Simulation summary

We ran HSE on a zinc-on-yttrium substitution in cubic Y₂O₃ (space group Ia3̄) (lowest-energy configuration for each charge state) (remark: not checked against measurements) and found that its lowest principal value of the elastic dipole (positive if it expands the crystal) (charge -1, Fermi level at the valence band top) is -6.1 eV, its middle principal value of the elastic dipole (positive if it expands the crystal) (charge -1, Fermi level at the valence band top) is -6.1 eV and its highest principal value of the elastic dipole (positive if it expands the crystal) (charge -1, Fermi level at the valence band top) is -1.9 eV.

We ran ωB97M-V/SMD//B3LYP-D4 with no outer waters on the aqueous conversion of [Ag(C2H3O2)(H2O)2] (distorted T-shaped, singlet, ligand bound by 1 carboxyl O) to [Ag(C2H3O2)(H2O)] (linear, singlet, ligand bound by 1 carboxyl O) (balanced by liquid water; ligand, in any protonation state: acetate) (remark: not checked against measurements) and found that its standard Gibbs energy change at 25 °C is -7.0 kJ/mol.